DFT results

A Ga atom (bonded to 4 O; to 5 O without the defect; 3.55 Å from the defect) at an O vacancy holding one H (charge -1; as H on metal; the missing O was bonded to 2 Ga and 1 Zn; nearest metals Zn at 1.6 Å, Ga at 1.8 Å, Ga at 1.9 Å, Zn at 3.2 Å and In at 3.3 Å) in amorphous InGaZnO4 was studied in LAK on r²SCAN geometries (remark: such values missed their lab check; a learned potential made the glass; it may ionize in a larger cell; metals trap two of the electrons, and in HSE06 such forms are almost never as stable as charge +1), where its NQCC C_Q for Ga-71 equals 24.6 MHz.